wurtzite CdSe, Cd-site Ni (NiCd), using elemental reference phases for the atomic chemical potentials; HSE06 (remark: a hybrid suits this metal reservoir poorly; not checked against measurements); defect formation enthalpy with the Fermi energy at midgap 0.63 eV; favoured charge state with the Fermi energy at the middle of the band gap 0.00 e; formation energy in the 0 charge state with the Fermi level at the valence band maximum 0.63 eV
hexagonal GaN, Li-Sn pair (LiGa–SnGa), charge -1, Cs symmetry, local vibrational mode: the 8th highest of 9, in a phonon gap; r2SCAN (remark: its lab check passed, but had no case like this); change in harmonic vibrational wavenumber on substituting ⁶Li for ⁷Li in the defect 7.6 cm⁻¹
cubic As1 B1 in F-43m, No. 216, fully relaxed (001)[110] shear deformation; HSE06 on r2SCAN geometries (remark: on a coarse k-mesh that may miss the band edges); band gap at the r2SCAN maximum stress 0.07 eV
α-cristobalite SiO₂(101) slab bearing 4.9 single silanols (≡Si-OH) per square nanometer of surface, gain peak (mostly the antisymmetric N-C stretch of CH2 bonded to C and N) in the infrared difference spectrum (after less before, reacting groups only, field normal to the surface, 20 cm-1 line width) of the step O-H* + SiMe3(NC4H8) → O-SiMe2(NC4H8)* + CH4, in-plane cell area of 1.6 nm²; r2SCAN+rVV10 (remark: such values missed their lab check in r2SCAN+rVV10; the product may have lower forms); harmonic frequency 1084 cm⁻¹
β-Si₃N₄ (0001) surface without adsorbates, O atom (bonded to H and C, and to Si of the surface; donating an H bond to O) of intact adsorbed hexafluoroacetylacetone (enol), at a coverage of 0.67/nm²; r2SCAN+rVV10 (remark: the surface is metastable, as it has a lower form; at best metastable, as a reacted form is lower); bond distance R(O–H) 1.01 Å; bond distance R(O–C) 1.48 Å; distance from adsorbate O to the bonded surface Si atom 1.83 Å; H···O distance of the donated hydrogen bond 1.76 Å; height h above the top non-H atom of the adsorbate-free slab 0.9 Å
Si(100)-(2×1), with one OH and one H on each dimer, and every OH on the same side of the row, band of the O-H stretch of OH bonded to Si (one mode per cell) at the reacting site before the step O-H* + O-MoO2Cl* → (O)2MoO2* + HCl (earlier: MoO2Cl2 binds at O-H and loses Cl as HCl), 1.2 nm² cell; rev-vdW-DF2; mean bond distance of the stretching bonds 0.974 Å
the gas-phase reaction HfCl4 + Si(CH3)(OSiH3)3 → Hf(CH3)Cl3 + SiCl(OSiH3)3, second reactant: a molecular model of a methyl; surface modeled: a low-k organosilicate; ωB97X-D3(BJ); entropy of reaction at 298 K and 1 bar 34.1 J/(mol K)
a-InZnO (In:Zn = 2:1), O atom (bonded to 3 In at 2.11 to 2.20 Å), quenched sample no. 4, free of defects; HSE06 on r2SCAN geometries (remark: such values missed their lab check; a learned potential made the glass); C_Q(¹⁷O) -1.88 MHz
TS for the homogeneous vapor-phase exchange of ligands that converts GeH₃Cl and AlH₃ into GeH₄ and AlH₂Cl, on the singlet potential energy surface; ωB97X-D3(BJ); length of the breaking Ge–Cl bond 2.46 Å; breaking-bond Ge-Cl MBO 0.49; length of the breaking Al–H bond 1.66 Å; breaking-bond Al-H MBO 0.52; forming Ge–H bond length 1.86 Å; Mayer bond order of the incipient Ge···H bond 0.39
5-layer stack of InSe in AbbA BccB CaaC AbbA CaaC stacking, stacking listed bottom to top, anions in uppercase; HSE06-D3(BJ) on r2SCAN+rVV10 geometries (remark: not checked against measurements); ΔV (top vacuum − bottom vacuum) 1.8 mV; out-of-plane dipole moment per unit area P_2D (positive upward) 0.016 pC/m
second intermediate in the aqueous cleavage of the Ge-O bond of Ge(OH)3-OSiH3 (a cluster model of SiGe's oxide) by H3PO4, 2 further explicit waters, etchant at 1 mol/L, associative path; at this point: adduct; ωB97M-V/SMD//B3LYP-D4; Wiberg bond index of the Ge–O bond to the leaving group 0.35; central Ge atomic charge (IAO) 1.75 e; IAO charge on the leaving O -0.83 e
TiAlN2 in I41/amd, Os migration by the vacancy mechanism, an ordered alloy, on N's site, paired with a vacancy of N; RPBE on r2SCAN geometries (remark: not checked against measurements; activation energies built on it missed their lab check); barrier to long-range 3D migration 3.24 eV; highest transition-state energy among the impurity hops, referenced to the ground-state impurity–vacancy complex 1.00 eV
a-In–Ga–Zn–O with cation ratio In:Ga:Zn = 2:3:1, Ga atom (bonded to 4 O at 1.80 to 1.94 Å), quenched sample no. 5, free of defects; r2SCAN (remark: such values missed their lab check; a learned potential made the glass); C_Q(⁷¹Ga) 26.1 MHz; electric field gradient asymmetry parameter 0.55
MoO₂Br₂* + H* -> MoO₂Br* + HBr* on Mo/Si-terminated tetragonal MoSi₂ (110); harmonic transition-state theory on RPBE//rev-vdW-DF2 (remark: the saddle is mainly another motion than the bond's breaking); log10(kf/s⁻¹) at 200 °C, per site at unit coverages 1.1; log10(kf/s⁻¹) at 300 °C, per site at unit coverages 3.4; log10(kf/s⁻¹) at 400 °C, per site at unit coverages 5.1; log10 of the reverse reaction rate per site in s⁻¹ at unit coverages and 300 °C 12.3
short-circuited TiC(110)/Hf₀.₅Zr₀.₅O₂(001)/TiC(110) capacitor with a ferroelectric Pca2_1 film, 8 cation planes thick, ordered alloy, rock-salt TiC strained to fit the film, single domain, polarization counted from cubic fluorite, at the interface that the polarization points away from; r2SCAN+rVV10 (remark: not checked against measurements; an electrode reconstructed; an interface reacted; the film reconstructed here); 2D density of O(film)···C(electrode) close contacts 1.3 per nm²; min. contact length (film O to electrode C) 1.41 Å; average O(film)–C(electrode) contact distance 1.41 Å; 2D density of O(film)···Ti(electrode) close contacts 16.4 per nm²; min. contact length (film O to electrode Ti) 1.93 Å; average O(film)–Ti(electrode) contact distance 2.13 Å
rhombohedral LaAlO₃ in R-3c, No. 167, La-site Ga (GaLa), at the chemical-potential limit giving the lowest formation energy, Δμ(Ga) = -0.17 eV, Δμ(La) = -4.74 eV (elemental references); r2SCAN with HSE06 band edges (remark: not checked against measurements); formation energy in the +2 charge state with the Fermi level at the valence band maximum 1.61 eV; formation energy in the 0 charge state with the Fermi level at the valence band maximum 2.50 eV; formation energy in the -1 charge state with the Fermi level at the valence band maximum 5.98 eV; formation energy in the -2 charge state with the Fermi level at the valence band maximum 9.00 eV; defect formation enthalpy with the Fermi energy at midgap 2.50 eV
C_3≡Si• defect near the interface of SiO₂ on the polar faces of 4H-SiC, 0.8 Å into the 4H-SiC from interface 1, the Si face, (0001), of 4H-SiC against SiO2, total charge 0, reaction: Si-F + H2O → Si-OH + HF; r2SCAN (remark: one path at one site in one model; not checked against measurements); relative energy of the initial configuration (zero: neutral passivated defect alone + gaseous H₂O) -0.32 eV; energy of the activated complex (ref. charge-neutral passivated site alone and free H₂O) 2.33 eV; energy of the final configuration relative to an isolated uncharged passivated centre and one H₂O molecule in vacuum 0.11 eV
shorted metal-ferroelectric-metal structure of Pca2_1 Hf₀.₅Zr₀.₅O₂(001) with Ti-terminated TiN(111) as top and bottom electrodes, 8 cation planes thick, ordered alloy, rock-salt TiN strained to fit the film, abrupt single-domain model, polarization counted from cubic fluorite, with Ta in place of all the outermost cations and 1/2 O added for each outermost cation at its top interface, polarized away from the top interface, at the interface that the polarization points away from; r2SCAN+rVV10 (remark: not checked against measurements; the film became distorted at an interface; the film reconstructed here); film–electrode spacing, measured from the outermost cations to the first electrode plane 2.62 Å; interface-plane rumpling on the electrode side 0.17 Å; electrode Bader charge (half nearest the interface) 9.66 e/nm²; Bader atomic charge averaged over the film's outermost O atoms -1.35 e; maximum vertical offset Δz of the film's O from its outermost cations (positive toward the electrode) 1.47 Å
amorphous In-Ga-Zn oxide (In:Ga:Zn = 3:1:1), O atom (of a hydroxyl; neighbours Ga at 1.88 Å (which has 4 O), Zn at 2.15 Å (5 O), In at 2.32 Å (6 O); H at 1.023 Å; 1.02 Å from the defect) at interstitial H (charge +1; as a hydroxyl; nearest metals In at 2.5 Å, Ga at 2.6 Å, Zn at 2.6 Å, In at 2.6 Å and In at 2.7 Å); LAK with a full core hole on r2SCAN geometries (remark: such values missed their lab check; a learned potential made the glass); O K-edge XANES onset shift (same atom, with defect minus without) 2.02 eV; O K-edge XAS spectral centroid relative to that of the same atom in the absence of the defect 1.63 eV
gas-phase formation of Ti(CH₃O)₄ and HCl from Ti(CH₃O)₃Cl and CH₃OH by protonolysis; CCSD(T)//ωB97X-D3(BJ) (remark: the same calculation in ωB97M-V missed its lab check on transition metals' reaction enthalpies); ΔH of reaction at 298 K 31.6 kJ/mol
GeSe₂ in the amorphous state, one HCl molecule, diffusion bottleneck in a single cell, its center 1.69 Å from the closest atom of the guest-free glass, closest contact d(H–Se) = 2.20 Å; r2SCAN on r2SCAN+rVV10 geometries (remark: not checked against measurements; a learned potential made the glass; the gas only turns or shifts at the saddle; the barrier is only a lower bound for its path; a lower path may be missing; counted from a lower form of the glass; the top is approximate, as no saddle converged); percolation barrier for diffusion through the glass, measured from the deepest site 1.19 eV
gaseous phenol; G0W0@ωB97X-D3(BJ)//ωB97X-D3(BJ); binding energy of occupied level 1, counted from the highest, with levels of like energy grouped 8.6 eV; binding energy of occupied level 2, counted from the highest, with levels of like energy grouped 9.4 eV; binding energy of occupied level 3, counted from the highest, with levels of like energy grouped 12.2 eV; binding energy of occupied level 4, counted from the highest, with levels of like energy grouped 12.9 eV; binding energy of occupied level 5, counted from the highest, with levels of like energy grouped 13.9 eV; binding energy of occupied level 6, counted from the highest, with levels of like energy grouped 14.2 eV
the reaction PH3* → PH2* + H* on Si-terminated Mo5Si3(110); r2SCAN+rVV10//rev-vdW-DF2 (remark: the same calculation in rev-vdW-DF2 missed its lab check); activation energy from the adsorbed reactant 0.04 eV; apparent activation energy relative to the gas-phase reactant -1.52 eV
W in Pm-3n, K on W's site, the lowest of the inequivalent sites; RPBE on r2SCAN geometries (remark: not checked against measurements); solution energy of K relative to bulk K 8.10 eV